First-principles data

Crystal  Case  Method  Remark  Bader atomic charge q(Zn) in the electronic ground state [e]  Bader atomic charge q(Zn) in the core-hole final state, hole charge counted [e]  Bader electron gain ΔN of the adsorbate in response to core ionization (overestimates the transferred charge)
hydroxylated (0001) surface of wurtzite ZnO with 5.6 bridging OH groups per nm²  Zn atom (in HOZn; bonded to O, and to 2 O of the surface) of the adsorbed product of the step O-ZnEt* + OH → O-Zn(OH)* + Et (earlier: ZnEt2 binds at O-H and loses Et as C2H6), surface concentration Γ = 0.92 nm⁻²  r2SCAN on r2SCAN+rVV10 geometries  the slab has an unscreened polarization field; the product may have lower forms  1.20  1.77  0.38